crystal & space group & case & theory & remark & result & expt. \\
\hline
Ga3B2As4Sb & Imm2 & - & DFT (r2SCAN) & - & mass density 5.453 g/cm³; average nearest-neighbour interatomic distance 2.313 Å; a 3.791 Å; cell length b 3.807 Å; unit cell dimension c 27.52 Å; ⟨d_NN⟩ (B site, 4-fold coordination) 2.228 Å & - \\
AcScWO6 & P312 & - & DFT (r2SCAN) & - & mass density 7.013 g/cm³; average nearest-neighbour interatomic distance 2.010 Å; a 5.342 Å; unit cell dimension c 5.288 Å; ⟨d_NN⟩ (W site, 6-fold coordination) 1.923 Å & - \\
K3LuBr6 & C2/m & - & DFT (r2SCAN) & - & mass density 3.489 g/cm³; average nearest-neighbour interatomic distance 2.901 Å; a 13.54 Å; cell length b 8.025 Å; unit cell dimension c 8.071 Å; β (conventional cell) 123.1 deg & - \\
Cs2AsNO6 & Pmm2 & - & DFT (r2SCAN) & - & mass density 3.914 g/cm³; average nearest-neighbour interatomic distance 1.773 Å; a 5.673 Å; cell length b 6.186 Å; unit cell dimension c 5.450 Å; average distance between N and its 3 nearest neighbours 1.256 Å & - \\
ordered LiIn0.5Ga0.5O2 & I-4 & - & hybrid DFT (HSE06) & - & mass density 4.610 g/cm³; average nearest-neighbour interatomic distance 1.916 Å; a 4.543 Å; unit cell dimension c 9.161 Å; ⟨d_NN⟩ (O site, 4-fold coordination) 1.975 Å & - \\
Sn3Ge3SeSTe4 & Cm & - & DFT-PBEsol & - & mass density 6.180 g/cm³; cell length b 4.198 Å; β (conventional cell) 108.8 deg; average distance between S and its 3 nearest neighbours 2.688 Å & - \\
Ga2AlNSb2 & Imm2 & - & DFT (r2SCAN) & - & mass density 5.529 g/cm³; average nearest-neighbour interatomic distance 2.203 Å; a 3.868 Å; cell length b 11.94 Å; unit cell dimension c 5.513 Å; ⟨d_NN⟩ (N site, 4-fold coordination) 2.034 Å & - \\
Mn3Pd & Pm-3m & - & DFT-PBEsol & - & mass density 9.847 g/cm³; average nearest-neighbour interatomic distance 2.529 Å; a 3.576 Å; ⟨d_NN⟩ (Pd site, 12-fold coordination) 2.529 Å & - \\
ScMoFe4 & F-43m & - & DFT (r2SCAN) & doubtful & mass density 7.364 g/cm³; average nearest-neighbour interatomic distance 2.578 Å; a 6.901 Å; ⟨d_NN⟩ (Fe site, 6-fold coordination) 2.440 Å & - \\
CaAlGaPo4 & I222 & - & hybrid DFT (HSE06) & - & mass density 6.775 g/cm³; average nearest-neighbour interatomic distance 2.842 Å; a 6.865 Å; cell length b 8.310 Å; unit cell dimension c 8.358 Å; ⟨d_NN⟩ (Ca site, 8-fold coordination) 3.506 Å & - \\
half-Heusler TiPdGe & - & biaxial ε_∥ = +0.75%, (110) plane & DFT (r2SCAN) & - & mass density 7.200 g/cm³; average nearest-neighbour interatomic distance 2.565 Å; shortest center-to-vertex distance in the Pd coordination polyhedron 2.564 Å; maximum distance from Pd to its first-shell neighbors 2.578 Å; strain component in the direction normal to (110) -0.660 % & - \\
K2CdThTe3S & Pm & - & DFT (r2SCAN) & - & mass density 4.804 g/cm³; average nearest-neighbour interatomic distance 2.842 Å; a 7.544 Å; cell length b 4.689 Å; unit cell dimension c 8.371 Å; β (conventional cell) 102.1 deg & - \\
Pt5SiP & P4/mmm & - & DFT (r2SCAN) & - & mass density 16.46 g/cm³; average nearest-neighbour interatomic distance 2.523 Å; a 3.884 Å; unit cell dimension c 6.919 Å; Pt-site bond distance averaged over the first neighbor shell 2.731 Å & - \\
IrNi & R-3m & - & DFT (r2SCAN) & - & mass density 16.58 g/cm³; average nearest-neighbour interatomic distance 2.568 Å; a 2.653 Å; unit cell dimension c 12.37 Å; ⟨d_NN⟩ (Ni site, 12-fold coordination) 2.610 Å & - \\
ordered Zn0.5Cd0.5Se & P3m1 & superlattice with a 2 + 2 repeat & DFT (r2SCAN) & - & mass density 5.419 g/cm³; average nearest-neighbour interatomic distance 2.522 Å; a 4.153 Å; unit cell dimension c 13.78 Å; average distance between Cd and its 4 nearest neighbours 2.621 Å; average distance between Zn and its 4 nearest neighbours 2.498 Å & - \\
Mg2Hg4TeSSe4 & C2/m & - & DFT (r2SCAN) & - & mass density 7.883 g/cm³; average nearest-neighbour interatomic distance 2.742 Å; a 6.930 Å; cell length b 12.29 Å; unit cell dimension c 6.916 Å; β (conventional cell) 108.4 deg & - \\
ordered ZrS1.5Te0.5 & P3m1 & - & r²SCAN+D3(BJ) & - & mass density 4.553 g/cm³; average nearest-neighbour interatomic distance 2.618 Å; a 3.741 Å; unit cell dimension c 12.22 Å; ⟨d_NN⟩ (Zr site, 6-fold coordination) 2.649 Å & - \\
CaPdCl5 & C2/c & - & DFT (r2SCAN) & - & mass density 2.997 g/cm³; average nearest-neighbour interatomic distance 2.423 Å; a 8.943 Å; cell length b 9.309 Å; unit cell dimension c 9.230 Å; β (conventional cell) 111.0 deg & - \\
CaMgGe2Al & I-4m2 & - & DFT (r2SCAN) & - & mass density 3.733 g/cm³; average nearest-neighbour interatomic distance 2.777 Å; a 4.239 Å; unit cell dimension c 11.72 Å; ⟨d_NN⟩ (Ge site, 5-fold coordination) 2.657 Å & - \\
BaPt2Ni & R-3m & - & DFT (r2SCAN) & - & mass density 10.55 g/cm³; average nearest-neighbour interatomic distance 2.677 Å; a 4.411 Å; unit cell dimension c 16.42 Å; ⟨d_NN⟩ (Pt site, 6-fold coordination) 2.586 Å & - \\
inverse spinel Mg2TiO4 & Imma & - & DFT (r2SCAN) & - & mass density 3.557 g/cm³; average nearest-neighbour interatomic distance 1.969 Å; a 5.932 Å; cell length b 5.970 Å; unit cell dimension c 8.461 Å; ⟨d_NN⟩ (Ti site, 6-fold coordination) 1.976 Å & Mg2TiO4 (cubic, Fd-3m): density 3520 kg/m³ \\
YInS3 & R3c & - & DFT (r2SCAN) & - & mass density 4.160 g/cm³; average nearest-neighbour interatomic distance 2.597 Å; a 6.776 Å; unit cell dimension c 18.06 Å; average distance between S and its 4 nearest neighbours 2.701 Å & - \\
ordered Pb2CdSe2.5S0.5 & C2/m & - & DFT (r2SCAN) & - & mass density 7.614 g/cm³; average nearest-neighbour interatomic distance 2.873 Å; a 7.394 Å; cell length b 12.67 Å; unit cell dimension c 7.392 Å; β (conventional cell) 111.1 deg & - \\
La3LuS4TeSe & P1 & - & hybrid DFT (HSE06) & - & mass density 4.698 g/cm³; average nearest-neighbour interatomic distance 2.802 Å; a 6.967 Å; cell length b 6.978 Å; unit cell dimension c 7.753 Å; average distance between Lu and its 6 nearest neighbours 2.813 Å & - \\
ordered MgSi0.5Ge0.5O3 & R3 & - & DFT-PBEsol & - & mass density 4.381 g/cm³; average nearest-neighbour interatomic distance 1.853 Å; a 4.860 Å; unit cell dimension c 13.64 Å; average distance between Ge and its 6 nearest neighbours 1.908 Å; average distance between Si and its 6 nearest neighbours 1.811 Å & - \\
GaB3N4 & Pm & - & DFT (r2SCAN) & - & mass density 4.217 g/cm³; average nearest-neighbour interatomic distance 1.540 Å; a 4.526 Å; cell length b 2.620 Å; unit cell dimension c 5.316 Å; β (conventional cell) 98.76 deg & - \\
Hf4NbWAl6 & C2/m & - & DFT (r2SCAN) & - & mass density 9.054 g/cm³; average nearest-neighbour interatomic distance 2.855 Å; a 8.305 Å; cell length b 8.348 Å; unit cell dimension c 6.442 Å; β (conventional cell) 108.8 deg & - \\
TiAuNiAl & F-43m & - & DFT (r2SCAN) & - & mass density 9.418 g/cm³; average nearest-neighbour interatomic distance 2.665 Å; a 6.154 Å; ⟨d_NN⟩ (Au site, 8-fold coordination) 2.665 Å & - \\
Ag2PAsO6 & P-1 & - & DFT (r2SCAN) & - & mass density 5.757 g/cm³; average nearest-neighbour interatomic distance 1.770 Å; a 5.997 Å; cell length b 6.618 Å; unit cell dimension c 6.669 Å; ⟨d_NN⟩ (P site, 4-fold coordination) 1.688 Å & - \\
La3ScS6 & P3m1 & - & DFT (r2SCAN) & - & mass density 4.317 g/cm³; average nearest-neighbour interatomic distance 2.771 Å; a 4.545 Å; unit cell dimension c 14.06 Å; ⟨d_NN⟩ (Sc site, 4-fold coordination) 2.620 Å & - \\
Cu2ZnGeTe3S & Cm & - & DFT (r2SCAN) & - & mass density 5.690 g/cm³; average nearest-neighbour interatomic distance 2.404 Å; a 8.228 Å; cell length b 8.303 Å; unit cell dimension c 7.087 Å; β (conventional cell) 124.9 deg & - \\
CaB2SnO6 & R-3c & - & hybrid DFT (HSE06) & - & mass density 4.126 g/cm³; average nearest-neighbour interatomic distance 1.543 Å; a 4.844 Å; unit cell dimension c 32.84 Å; ⟨d_NN⟩ (Sn site, 6-fold coordination) 2.055 Å & CaB2SnO6 (nordenskiöldine, dolomite type, R-3): density 4.2 g/cm³ (natural mineral) \\